First-principles data

When neutral V$_{In}$ (site 2 of 2) in Au$_{12}$CuIn$_3$ (space group Amm2) (32-atom supercell, elemental reference states) is calculated with DFT-r2SCAN, the ΔE$_f$ is 1.07 eV.
We ran DFT-PBEsol on neutral V$_{Sb}$ (site 2 of 5) in In$_5$AlPSb$_5$ (space group P1) (supercell of 36 atoms) and found that its mean outward displacement of first-shell atoms from the defect site is -0.542 Å and its maximum atomic displacement in the host lattice is 1.767 Å.
We ran DFT-r2SCAN on Pb$_{Cr}$ in MgCr$_3$VS$_8$ (space group R3m) (substitution level 1/6) (remark: doubtful: the moment doesn't fit the electron count, so bands are partly filled on this k-mesh) and found that its calculated energy gap between occupied and unoccupied states is 0.000 eV.
When Sn$_2$Se$_3$ (010) (space group Pnma) (8.0 Å slab) is calculated with HSE03 (remark: doubtful: the cells may differ in a second way, such as a distortion that only some of them made, so their differences needn't come from the stated change), the calculated energy gap is 2.23 eV.
We ran DFT-PBEsol on YMo$_4$Cu$_3$O$_{12}$ (space group Im$\bar{3}$) and found that its volume is 10.5 Å³ per atom.
When SrAuCuSi$_2$ (100) (space group I$\bar{4}$m2) (4.2 Å slab) is calculated with WC, the WF is 3.09 eV.
When HfIrAl5 (space group P4/mmm) is calculated with DFT (LDA), the DOS near E$_F$ (about ±0.4 eV) is 0.346 states/eV per atom.
When neutral Cu$_{i}$ in TiPt$_4$Se$_8$Te$_2$ (space group P3m1) (supercell of 45 atoms) is calculated with rVV10, the DOS near E$_F$ (about ±0.4 eV) is 0.424 states/eV per atom, the electron spin polarization in an energy window around E$_F$ is 12.96 %, the M$_{tot}$ per cell is 1.024 μ_B and the largest atomic spin magnetic moment is 0.324 μ_B.